{"compound": "monoclinic LaHf2Hg3In6", "space_group": "C2/m, monoclinic", "method": "DFT (PBEsol)", "lowest optical phonon at the zone centre (negative if imaginary) [cm⁻¹]": 43.63}
{"compound": "cubic CuZn3Te4", "space_group": "P-43m, cubic", "system": "+2% biaxial strain in the (110) plane", "method": "r2SCAN meta-GGA", "lowest optical phonon at the zone centre (negative if imaginary) [cm⁻¹]": 59.31}
{"compound": "trigonal In3Al3P5Bi", "space_group": "P3m1, trigonal", "method": "DFT (PBEsol)", "lowest optical phonon at the zone centre (negative if imaginary) [cm⁻¹]": 12.13}
{"compound": "SnCl3Br", "space_group": "Pmn21", "method": "r²SCAN+D3(BJ)", "lowest optical phonon at the zone centre (negative if imaginary) [cm⁻¹]": 26.04}
{"compound": "tetragonal Hg4CdS5", "space_group": "I-4m2, tetragonal", "method": "DFT (PBEsol)", "lowest optical phonon at the zone centre (negative if imaginary) [cm⁻¹]": 24.55}
{"compound": "Y3Sc5O4", "space_group": "C2", "method": "SevenNet-0 (machine-learned potential)", "lowest optical phonon at the zone centre (negative if imaginary) [cm⁻¹]": -39.11}
{"compound": "rhombohedral zinc silicon diarsenide (ZnSiAs2)", "space_group": "R3m, rhombohedral", "system": "-1% biaxial strain in the (11-20) plane", "method": "r2SCAN meta-GGA", "lowest optical phonon at the zone centre (negative if imaginary) [cm⁻¹]": 65.09}
{"compound": "orthorhombic Hf2V2CN2", "space_group": "Imm2, orthorhombic", "method": "DFT (PBEsol)", "lowest optical phonon at the zone centre (negative if imaginary) [cm⁻¹]": 125.4, "electron-phonon coupling constant λ": 0.591, "electrons' mean free path at 300 K [nm]": 2.154}